Ir-on-Ir(211) thermal ALD with an Ir(EtCp)(1,5-cyclooctadiene) half-cycle followed by the NH3 half-cycle, doses: 10 Pa for 2 s then 100 Pa for 10 s, with 5 s purges, cod: 1,5-cyclooctadiene / a mean-field microkinetic model on r2SCAN+rVV10//rev-vdW-DF2 (worse than guessing on published processes) (remark: this model missed its lab check; every site acts as a step edge in the model; the precursor already loosens a ligand as it lands; the model has no sink for the precursor's carbon, so any that stays limits growth; no growth of Ir, with solid C favoured; that may be false, as this functional puts deposition too far uphill) / net growth per cycle (GPC) of Ir at 100 °C: 0.00 atoms/nm² / net growth per cycle (GPC) of Ir at 200 °C: 0.00 atoms/nm² / net growth per cycle (GPC) of Ir at 300 °C: 0.00 atoms/nm²